Computed values

Formula & Symmetry & System & Functional & Remark & Result & lab value \\
\hline
cubic CaFeRaS$_6$Sr & F$\bar{4}$3m, cubic & ferromagnetic (111) sheets with alternating magnetization & GGA-PBEsol & - & density ρ 4.402 g/cm³; mean NN distance 2.506 Å & - \\
hexagonal In$_3$Rh$_2$Y$_3$Zn & P$\bar{6}$2m, hexagonal & - & r²SCAN & - & density ρ 7.612 g/cm³; mean NN distance 2.868 Å; cell length a 7.707 Å; lattice parameter c 3.742 Å; average Zn-site bond length (9 nearest neighbors) 2.901 Å & - \\
rhombohedral Cl$_6$In$_2$Zr & R$\bar{3}$, rhombohedral & - & r2SCAN+rVV10 & - & density ρ 3.616 g/cm³; mean NN distance 2.635 Å; cell length a 7.084 Å; lattice parameter c 16.91 Å; mean first-shell distance at the Cl site 2.468 Å & - \\
tetragonal Pd$_3$W & P4/mmm, tetragonal & - & r²SCAN & - & density ρ 13.85 g/cm³; mean NN distance 2.740 Å; cell length a 2.764 Å; lattice parameter c 7.898 Å; average Pd-site bond length (12 nearest neighbors) 2.784 Å & - \\
rhombohedral Co$_3$IrLi$_4$Te$_8$ & R$\bar{3}$m, rhombohedral & - & r²SCAN & - & density ρ 5.611 g/cm³; mean NN distance 2.612 Å; cell length a 7.813 Å; lattice parameter c 23.81 Å; average Li-site bond length (2 nearest neighbors) 2.656 Å & - \\
In5SbS4Te5 & P3m1 & - & r2SCAN+D3(BJ) & - & density ρ 5.930 g/cm³; mean NN distance 2.786 Å; cell length a 4.042 Å; lattice parameter c 28.94 Å; mean first-shell distance at the In site 2.770 Å & - \\
orthorhombic Fe$_4$Ni$_5$Pt & Amm2, orthorhombic & - & GGA-PBEsol & - & density ρ 10.52 g/cm³; mean NN distance 2.481 Å; cell length a 3.553 Å; unit cell dimension b 3.552 Å; lattice parameter c 17.80 Å; average Fe-site bond length (12 nearest neighbors) 2.505 Å & - \\
tetragonal Ge$_2$Pb$_3$Sn & I$\bar{4}$m2, tetragonal & - & r²SCAN & - & density ρ 7.215 g/cm³; mean NN distance 2.767 Å; cell length a 4.525 Å; average Pb-site bond length (4 nearest neighbors) 2.893 Å & - \\
tetragonal As$_2$CdLi$_2$Mg & P$\bar{4}$m2, tetragonal & - & GGA-PBEsol & - & density ρ 4.198 g/cm³; mean NN distance 2.674 Å; cell length a 4.385 Å; lattice parameter c 6.181 Å; average As-site bond length (8 nearest neighbors) 2.682 Å & - \\
monoclinic Co$_7$Cr$_3$ & C2/m, monoclinic & - & r²SCAN & doubtful: a missing or small moment may come from starting with too little spin, or none & density ρ 9.182 g/cm³; mean NN distance 2.416 Å; cell length a 12.47 Å; unit cell dimension b 3.438 Å; lattice parameter c 4.885 Å; average Co-site bond length (12 nearest neighbors) 2.440 Å & - \\
Cs4Li2PBi & Amm2 & - & HSE & - & density ρ 4.011 g/cm³; mean NN distance 3.101 Å; cell length a 6.691 Å; unit cell dimension b 11.55 Å; lattice parameter c 8.418 Å; mean first-shell distance at the Li site 2.373 Å & - \\
LiAgBa2Te2F2 & P-4m2 & - & GGA-PBEsol & - & density ρ 5.950 g/cm³; mean NN distance 2.726 Å; cell length a 4.474 Å; lattice parameter c 9.520 Å; average Ba-site bond length (4 nearest neighbors) 2.642 Å & - \\
rhombohedral AgTi & R$\bar{3}$m, rhombohedral & - & GGA-PBEsol & - & density ρ 7.851 g/cm³; mean NN distance 2.807 Å; cell length a 2.807 Å; lattice parameter c 14.48 Å; minimum pair distance r$_{min}$ around Ag sites 2.807 Å & - \\
monoclinic Bi$_3$S$_2$Sb$_2$ & C2/m, monoclinic & - & r²SCAN & - & density ρ 7.201 g/cm³; mean NN distance 2.813 Å; cell length a 14.55 Å; unit cell dimension b 4.237 Å; lattice parameter c 7.409 Å; conventional unit cell angle β 109.4 ° & - \\
orthorhombic Co$_4$GeSn & Pmc2$_1$, orthorhombic & - & GGA-PBEsol & - & density ρ 9.694 g/cm³; mean NN distance 2.413 Å; cell length a 3.897 Å; unit cell dimension b 7.376 Å; lattice parameter c 5.090 Å; average Sn-site bond length (10 nearest neighbors) 2.559 Å & - \\
tetragonal AgLaN & P4/nmm, tetragonal & - & r²SCAN & - & density ρ 6.152 g/cm³; mean NN distance 2.547 Å; cell length a 4.110 Å; lattice parameter c 8.335 Å; average N-site bond length (4 nearest neighbors) 2.349 Å & - \\
triclinic C$_{56}$H$_{62}$Sn$_2$ & P$\bar{1}$, triclinic & - & rVV10 & - & density ρ 1.445 g/cm³; mean NN distance 1.155 Å; cell length a 8.381 Å; unit cell dimension b 11.24 Å; lattice parameter c 12.28 Å; average Sn-site bond length (4 nearest neighbors) 2.189 Å & - \\
hexagonal barium digermanide (BaGe$_2$) & P6/mmm, hexagonal & - & GGA-PBEsol & - & density ρ 5.705 g/cm³; mean NN distance 2.888 Å; cell length a 4.463 Å; lattice parameter c 4.768 Å; minimum pair distance r$_{min}$ around Ba sites 3.511 Å & BaGe2 (orthorhombic BaSi2 type, Pnma): density 5.14 g/cm³ \\
orthorhombic CoNi$_4$Pd & Pmmm, orthorhombic & - & GGA-PBEsol & - & density ρ 9.922 g/cm³; mean NN distance 2.423 Å; cell length a 2.530 Å; unit cell dimension b 3.486 Å; lattice parameter c 7.591 Å; average Pd-site bond length (12 nearest neighbors) 2.563 Å & - \\
NaGaCl3Br & P1 & - & GGA-PBEsol & - & density ρ 2.598 g/cm³; cell length a 6.049 Å; unit cell dimension b 6.072 Å; lattice parameter c 6.126 Å; average Na-site bond length (4 nearest neighbors) 2.893 Å & - \\
tetragonal Br$_{10}$KLiSn$_4$ & I422, tetragonal & - & r²SCAN & - & density ρ 4.388 g/cm³; mean NN distance 2.866 Å; cell length a 8.257 Å; lattice parameter c 14.65 Å; mean first-shell distance at the Br site 2.959 Å & - \\
cubic CdNiPdSc & P$\bar{4}$3m, cubic & - & r²SCAN & - & density ρ 8.177 g/cm³; mean NN distance 2.747 Å; cell length a 6.399 Å & - \\
defect chalcopyrite cadmium aluminum selenide & - & - & r²SCAN & - & density ρ 4.392 g/cm³; mean NN distance 2.436 Å; cell length a 5.821 Å; lattice parameter c 10.76 Å; average Se-site bond length (3 nearest neighbors) 2.486 Å & density 4.54 g/cm³ (tetragonal, chalcopyrite type, calculated from X-ray cell), a = 5.747, c = 10.68 Å (defect chalcopyrite, 298 K) \\
orthorhombic lutetium sesquisulfide (Lu$_2$S$_3$) & Pnma, orthorhombic & - & r2SCAN+D3(BJ) & - & density ρ 7.386 g/cm³; mean NN distance 2.704 Å; cell length a 10.37 Å; unit cell dimension b 3.756 Å; lattice parameter c 10.30 Å; average Lu-site bond length (7 nearest neighbors) 2.737 Å & Lu2S3 (corundum, R-3c): density 6.26 g/cm³ \\
cubic Al$_3$GaSb$_4$ & P$\bar{4}$3m, cubic & - & GGA-PBEsol & - & density ρ 4.539 g/cm³; mean NN distance 2.661 Å; cell length a 6.156 Å; average Sb-site bond length (4 nearest neighbors) 2.666 Å & - \\
tetragonal Ge$_3$Mo$_4$Ti & I4/mmm, tetragonal & - & r²SCAN & - & density ρ 8.866 g/cm³; mean NN distance 2.644 Å; cell length a 4.555 Å; lattice parameter c 11.73 Å; average Mo-site bond length (8 nearest neighbors) 2.694 Å & - \\
Cs2CdTiO4 & I-4 & - & r²SCAN & - & density ρ 5.003 g/cm³; mean NN distance 2.184 Å; cell length a 6.247 Å; lattice parameter c 8.338 Å; average Cs-site bond length (4 nearest neighbors) 3.093 Å & - \\
FeCo2B4 & Immm & - & r²SCAN & - & density ρ 6.776 g/cm³; mean NN distance 1.901 Å; cell length a 2.930 Å; unit cell dimension b 2.951 Å; lattice parameter c 12.30 Å; average Fe-site bond length (12 nearest neighbors) 2.285 Å & - \\
orthorhombic tellurium(IV) oxide (TeO$_2$) & Ima2, orthorhombic & - & HSE06+D3 & - & density ρ 5.278 g/cm³; mean NN distance 1.868 Å; cell length a 6.864 Å; unit cell dimension b 13.08 Å; lattice parameter c 4.475 Å; average Te-site bond length (3 nearest neighbors) 1.935 Å & TeO2 (tetragonal, P41212): density 5.99 g/cm³ (298 K, X-ray density) \\
full-Heusler HfNi2Sn & Fm-3m & - & r²SCAN & - & density ρ 11.40 g/cm³; mean NN distance 2.696 Å; cell length a 6.227 Å; average Hf-site bond length (8 nearest neighbors) 2.696 Å & density 11.35 g/cm³ (AlCu2Mn type, powder, X-ray density), a = 6.237 Å (AlCu2Mn type, powder) \\
hexagonal Ge$_6$Ni$_6$Ti & P6/mmm, hexagonal & - & r²SCAN & - & density ρ 8.242 g/cm³; mean NN distance 2.439 Å; cell length a 5.029 Å; lattice parameter c 7.688 Å; average Ni-site bond length (10 nearest neighbors) 2.489 Å & - \\
ThCr2Si2-type Co$_2$NpSi$_2$ & - & - & GGA-PBEsol & - & density ρ 9.773 g/cm³; mean NN distance 2.387 Å; cell length a 3.777 Å; lattice parameter c 9.792 Å; average Co-site bond length (4 nearest neighbors) 2.248 Å & a = 3.877, c = 9.732 Å (ThCr2Si2 type) \\